Task: estimate the DFT (r2SCAN) result for KO2 (C2/c, No. 15).
Answer: mean electron effective mass 25.00 electron masses

Q: What does r2SCAN+rVV10 give for C2H5K2NO5S2 (P21/c, No. 14)?
A: The mean electron effective mass is 3.20 electron masses.

Task: estimate the DFT (r2SCAN) result for Zr2TiPt4Sb4 (I-42m, No. 121).
Answer: mean electron effective mass 0.38 electron masses

Task: estimate the r2SCAN+rVV10 result for K3Nd2AcTe6 (C2/m, No. 12).
Answer: mean electron effective mass 0.50 electron masses

Q: What does r2SCAN+rVV10 give for Cs2AcScSe4 (P2/m, No. 10)?
A: The mean electron effective mass is 0.67 electron masses.

Q: What does DFT (r2SCAN) give for Rb3Nb(O2)4 (I-42m, No. 121)?
A: The mean electron effective mass is 3.10 electron masses.

Task: estimate the r2SCAN+rVV10 result for Ca4PSe2Br (P2/m).
Answer: mean electron effective mass 0.42 electron masses

Q: What does r2SCAN+rVV10 give for Tl3Ba2UTe6 (C2/m)?
A: The mean electron effective mass is 5.10 electron masses.